DFT results

[HSE06] LaCuOS (P4/nmm, No. 129), on the r2SCAN structure: calculated bandgap energy = 2.89 eV [experiment: band gap 3.1 eV (298 K)]
[HSE06] chalcopyrite CuFeS2, on the r2SCAN structure: calculated bandgap energy = 1.58 eV [experiment: band gap 0.53 eV (chalcopyrite, 298 K)]